Task: estimate the PBEsol result for ordered Ta0.5Nb0.5Mo (P2/m, no. 10).
Answer: mean distance d_avg of the 8 nearest atoms from the Nb site 2.767 Å